crystal, symmetry, case, method, remark, result
(100)-oriented monoclinic Fe2Ni3 surface, C2/m, 10.8 Å film, PBE, -, surface energy 2.19 J/m2
tetragonal Pb4Hf2ZrNbO12, I4/mmm, -, PBEsol, doubtful, density of states within about 0.4 eV of the Fermi level 0.199 states/eV per atom